Calculated properties

According to DD-r2SCANH, orthorhombic IF5 (space group Cmc2_1, no. 36) has a calculated smallest direct gap of 9.628 eV.
At the HSE06+D3(BJ) level, monoclinic AsFBr2 (space group Cm, no. 8) (remark: doubtful: it relaxed to a cell whose proportions differ from the given one's by over 8%) shows a calculated band gap of 4.3 eV.
At the HSE06 level, rhombohedral ordered CdHf0.5Ti0.5O3 (space group R3, no. 146) shows a calculated smallest direct gap of 4.761 eV.
At the HSE06 level, orthorhombic Ga2NP (space group Pmn2_1, no. 31) shows a calculated smallest direct gap of 0.406 eV.